Computed values

| Crystal | Symmetry | System | Theory | Remark | Result |
|---|---|---|---|---|---|
| bare NiAl(110) | - | surface Al atom (bonded to 6 Ni and 2 Al, and to O of the adsorbate; 0.2 Å above the adsorbate-free surface's top heavy atom) beside intact adsorbed EtOH, coverage 1.08 per nm² | r2SCAN on r2SCAN+rVV10 geometries | - | ground-state QTAIM charge of Al 1.77 e; Bader charge on core-ionised Al, counting the hole's positive charge 0.35 e |
| gas-phase formation of Hf(NH2NH)Cl3 and HCl from HfCl4 and N2H4 by protonolysis | - | - | CCSD(T)//ωB97X-D3(BJ) | the same calculation in ωB97M-V missed its lab check on activation energies; the saddle lies below the separated products; its basis overbinds saddles with such heavy atoms, so the barrier is probably too low | enthalpy of activation at 298 K (singlet pathway, from separated reactants) 8.9 kJ/mol |
| a-InGaZnO (In:Ga:Zn = 1:3:6) | - | O atom (bonded to 1 Ga and 3 Zn; 3.77 Å from the defect) at an O vacancy holding two H (charge +2; as one H on metal and a hydroxyl; the missing O was bonded to 1 Ga and 3 Zn; nearest metals Ga at 1.7 Å, Zn at 2.0 Å, Zn at 2.1 Å, Zn at 2.4 Å and Ga at 3.3 Å) | LAK on r2SCAN geometries | such values missed their lab check; a learned potential made the glass; includes a lasting rearrangement of the glass | nuclear quadrupole coupling constant C_Q of ¹⁷O 4.02 MHz |
| the reaction SiI* + H* → HI* + Si* on Si-terminated Mo5Si3(110) | - | - | rev-vdW-DF2 | this method missed its lab check | activation barrier with respect to the separately adsorbed reactants 1.86 eV |
| aqueous-phase [Co(SO4)(H2O)5]+ | - | octahedral, singlet, ligand bound by 1 sulfuryl O; ligand, in any protonation state: sulfate | ωB97M-V/SMD//B3LYP-D4 with no outer waters | - | IAO charge on Co 1.50 e; IAO charge on the SO4 ligand -1.44 e; mean IAO partial charge on the H₂O ligands 0.19 e; most positive H atomic charge (IAO) 0.455 e |
| CuAu-ordered GaAlAs2 | P-4m2 | Bi on Ga's site, an ordered alloy, with the pure elements as reservoirs | rev-vdW-DF2 with HSE06 band edges | not checked against measurements | E_form (E_F at midgap) 2.24 eV; lowest-formation-energy charge state at midgap 0.00 e |
| zinc-blende InAs | F-43m | interstitial zinc (Zn_i) | DD-RSH-CAM + a hydrogenic model with r2SCAN's band mass | a lower state may be missing; spin-orbit coupling matters here, and is left out; this method missed its lab check | (+2/+1) double donor level above the valence band 0.52 eV; (+2/+1) double donor level below the conduction band 0.01 eV; (+1/0) donor level above the valence band 0.53 eV; donor ionization energy (+1/0) 0.00 eV |
| NEt3 adsorbed on dried amorphous SiO2, with strained, exposed Si and 1.4 free OH per nm² | - | coverage 0.69 per nm², intact | r2SCAN+rVV10 | one small patch, and a learned potential made the glass; the surface is metastable, as it has a lower form | net Bader charge of the adsorbate 0.08 e; change in vacuum level on adsorption -1.14 eV |
| IrCp adsorbed on Si-terminated IrSi(011) (axes b < a < c) | - | - | RPBE//rev-vdW-DF2 | the same calculation in rev-vdW-DF2 missed its lab check | formation energy (reference species: Ir(s), CH4(g), H2(g)) 5.71 eV |
| interstitial hydrogen in amorphous InGaZnO4 | - | charge +1, hydroxyl configuration, O coordinated to Ga at 1.84 Å and In at 2.12 Å, second-nearest O to H at 1.43 Å | r²SCAN | a learned potential made the glass; this method's wavenumbers just missed their lab check | ω(O-H), harmonic stretch 2281 1/cm; O-H bond length 1.042 Å; net charge on H by Bader partitioning 0.64 e |
| cation–anion codoped Pca2₁ HfO2 (Sc on 3.12% of cation sites, H on 1.56% of anion sites) | - | σ = 0, Hf31ScO63H SQS (one configuration), monodomain, direction 1 = longest axis, direction 3 = +P defined from the fluorite structure | LDA | not checked against measurements | d33 piezoelectric coefficient -2.4 pm/V; d31 piezoelectric coefficient -1.4 pm/V; d32 piezoelectric coefficient -1.9 pm/V; d15 piezoelectric coefficient -1.6 pm/V; d24 piezoelectric coefficient 7.1 pm/V; d33,f of a substrate-clamped film along the c axis -3.49 pm/V |
| an adlayer of CH3 on Si/Ti-terminated C54-TiSi2(131) (axes a < b < c) | - | 1.11 nm² cell | r2SCAN+rVV10//rev-vdW-DF2 | not checked against measurements; the surface itself rearranges; at best metastable in rev-vdW-DF2 | integral adsorption energy per adsorbate at 11.8 nm⁻² (negative if bound) -1.52 eV |
| t-Hf0.5Zr0.5O2 (P42/nmc) with 9.38% N on the anion sites and 4.69% compensating O vacancies (per O site) | - | σ = 0, single SQS configuration, Hf16Zr16O55N6 | LDA | not checked against measurements | pseudocubic short-axis length 5.022 Å; intermediate-length cell edge in the pseudocubic setting 5.030 Å; largest pseudocubic lattice parameter 5.067 Å |
| ZrO2 in the antipolar Pbca phase with Al substituting on 6.25% of cation sites and O-site vacancies on 1.56% (compensating) plus 1.56% (uncompensated) of O sites | - | σ = 0, single SQS configuration, Zr30Al2O62 | LDA | not checked against measurements | energy difference from the polar Pca2_1 phase, E − E(Pca2_1) 17.1 meV per formula unit |
| amorphous In-Ga-Zn oxide (In:Ga:Zn = 1:1:2) | - | In atom (bonded to 6 O; 3.69 Å from the defect) at an O vacancy holding two H (charge +2; as one H on metal and a hydroxyl; the missing O was bonded to 1 In, 1 Ga and 2 Zn; nearest metals In at 2.0 Å, Zn at 2.2 Å, Zn at 2.4 Å, Ga at 2.6 Å and Zn at 3.5 Å) | r²SCAN | such values missed their lab check, which had only other elements; a learned potential made the glass; includes a lasting rearrangement of the glass | ¹¹⁵In quadrupolar coupling constant C_Q 185 MHz; asymmetry parameter of the nuclear quadrupole interaction 0.86 |
| [Ga(C2H3N3)(OH)(H2O)4]2+ cation in aqueous media | - | octahedral, singlet, ligand bound by 1 ring N, protonated at ring N; ligand, in any protonation state: 1,2,4-triazole | B3LYP-D4/C-PCM with no outer waters | - | length of the O–H bond to the most positive H atom 0.973 Å; zero-point energy 463.5 kJ/mol; gallium coordination number (CN) 6 |
| (114)[1-10] Σ9 symmetric tilt grain boundary in fcc rhodium | - | - | r²SCAN | not checked against measurements | work of separation 4.35 J m⁻² |
| p(2×2) asymmetric-dimer reconstruction of clean Ge(100) | - | F atom (bonded to Ge of the surface) of reacted NF3 (split into F2N (on Ge) and F (on Ge)), θ = 0.78 nm⁻² | PBEsol ΔSCF on r2SCAN+rVV10 geometries | other products may be lower | F 1s core-level binding energy (CLBE, from the surface's pre-adsorption vacuum level, aligned to one measured peak) 688.88 eV |
| hydrogenated amorphous Si network (H12Si108) in which 10% of the atoms are H | - | one H2O molecule, bottleneck in one glass model, ring made of 8 silicon atoms, centred 1.77 Å from the nearest unperturbed host atom, closest guest–host contact O–Si at 1.91 Å | r2SCAN+rVV10 | a learned potential made the glass; bonds of the glass change; for the intact gas, which may also react with the glass; a lower path may be missing | hop length d over the migration barrier 3.7 Å; max net atomic shift over the hop (glass atoms only) 1.6 Å; barrier height of that single hop above the higher of its two minima, at coarser numerical settings 0.55 eV; barrier height of that single hop above the lower of its two minima, at coarser numerical settings 2.01 eV |
| Si0.5Ge0.5(100)(2×1) surface with one hydrogen atom bonded to each end of every dimer | - | C atom (in C5H13AlO; bonded to H, O and 2 C) of reacted AlMe2(OiPr) (inserted into a surface Ge-Si bond), θ = 0.82 nm⁻² | r2SCAN ΔSCF on r2SCAN+rVV10 geometries | its lab check passed, but had no case like this; one random arrangement of the alloy; other products may be lower; less sure, as electrons probably drifted into a level that the hole pulls down | C 1s core-level binding energy (CLBE, from the surface's pre-adsorption vacuum level, aligned to one measured peak) 291.83 eV |
| Mg-substituted polar orthorhombic ZrO2 with Mg on 3.12% of cation sites and 1.56% of the O sites vacant to compensate it | - | (111) thin film under -2% epitaxial strain, equal biaxial, one Zr31MgO63 SQS supercell, single-domain, Cartesian 1 along the longest lattice vector of the polar cell, 3 along +P with fluorite as the zero of polarization | r2SCAN+rVV10 | not checked against measurements | elastic stiffness constant C11 404 GPa; elastic stiffness constant C22 389 GPa; elastic stiffness constant C33 372 GPa; elastic stiffness constant C23 131 GPa; elastic stiffness constant C13 129 GPa; elastic stiffness constant C12 168 GPa |
| rutile cell of 8 TiO2 formula units in which zirconium replaces 1 of the titanium atoms | - | (110) layer lattice-matched to RuO2 by in-plane strain, P1 symmetry | GGA-PBEsol | not checked against measurements; functionals give different space groups; for one orientation of the dopants | minimum Γ-point optical phonon wavenumber (24-atom cell, without LO/TO splitting) 25 1/cm; maximum zone-center optical frequency ω_max for the 24-atom cell excluding LO-TO splitting 826 1/cm |
| polar orthorhombic (Pca21) ZrO2 | - | coherent (nucleation-free) switching through Pbcm, oxygen shifting across the cation planes, (001) film, -3% biaxial strain | r²SCAN | not checked against measurements | ferroelectric polarization P_s along c, half of the total reversal 2P_s 64.1 μC cm⁻² |
| Sn-doped t-Hf0.5Zr0.5O2 (P42/nmc, 18.8% Sn on cation sites) | - | σ = 0, single SQS configuration, Hf13Zr13Sn6O64 | r2SCAN+rVV10 | - | mass density 8.039 g cm⁻³; effective frequency of the polar phonons 169 1/cm |
| Pd2PbBi | Cmc21 | r2SCAN structure, axes b < a < c | PBEsol + Boltzmann transport with a constant mean free path | the same calculation in r2SCAN missed its lab check; a component's sign depends on the scattering that is assumed | ordinary low-field Hall coefficient R_H for B ∥ a at 295 K (negative for electrons) -1.17 ×10⁻¹⁰ m³/C; low-field Hall coefficient R_0 for H ∥ b at T = 295 K -0.680 ×10⁻¹⁰ m³/C; ordinary weak-field Hall coefficient at 295 K with the field along the c axis (negative for electron-like carriers) 1.49 ×10⁻¹⁰ m³/C; ordinary Hall coefficient R_0 in the weak-field limit at 295 K, averaged over directions (negative for electron-like carriers) -0.121 ×10⁻¹⁰ m³/C |
| the gas-phase dissociative ionization e⁻ + RuBr4 → RuBr3 + Br⁺ + 2 e⁻ | - | - | r2SCAN-D4//ωB97X-D3(BJ) | not checked against measurements | thermodynamic threshold energy at 0 K 14.05 eV |
| reaction TiHI3* + H* → TiI3* + H2* on Al-terminated Al3Ti(110) | - | - | optB88-vdW//rev-vdW-DF2 | the same calculation in rev-vdW-DF2 missed its lab check; the saddle is only one stage's, and another may be higher; DFT didn't follow the whole path | activation barrier with respect to the separately adsorbed reactants 0.86 eV |
| monoclinic (P21/c) Hf0.5Zr0.5O2 with S on 3.12% of the anion sites | - | σ = 0, single SQS configuration, Hf16Zr16O62S2 | r2SCAN+rVV10 | - | effective coordination number (ECN) of Hf 6.7; average length of bonds to Hf 2.136 Å; effective coordination number (ECN) of Zr 6.6; average length of bonds to Zr 2.152 Å; effective coordination number (ECN) of O 3.4; average length of bonds to O 2.140 Å |
| InCl3 on hydroxylated β-Ga2O3(010) (5.8 terminal and 5.8 bridging OH per nm²) | - | molecular adsorption, coverage 0.73 nm⁻² | r2SCAN+rVV10 | - | net Bader charge of the adsorbate -0.07 e; change in vacuum level on adsorption 0.88 eV |
| O_i defect in amorphous In-Ga-Zn oxide, cation ratio In:Ga:Zn = 4:2:3 | - | at a site where it rests at charge 0 as a peroxide ion, with O bonded to Ga at 1.96 Å, Zn at 2.07 Å, and O bonded to Zn at 2.19 Å, In at 2.29 Å, In at 2.37 Å, Fermi level at the conduction band minimum, against ½O2 | HSE | a learned potential made the glass; not checked against measurements, and a related check on crystals missed; one site in one model | E^f (q = 0) 0.78 eV; E^f (q = -2) -0.09 eV |
| amorphous Al2O3 with 7.2 F per nm² | - | reaction Al* + 3 F* + Hacac(g) → Al vacancy + AlF2(acac)(g) + HF(g) at a top Al atom (originally bonded to 2 O and 2 F), 1.11 nm² cell | HSE06-D3(BJ)//r2SCAN+rVV10 | r2SCAN+rVV10 missed its lab check on which materials etch; one patch of a glass that a learned potential made; the surface is metastable, as it has a lower form | total reaction energy per atom removed 2.02 eV |
| gaseous CH3CH2OSi(O)(OCH2CH3)CH2CH2CH2NH2 | - | - | ωB97M-V//ωB97X-D3(BJ) | not checked against measurements | electron affinity E(optimized neutral) − E(optimized anion) 3.40 eV |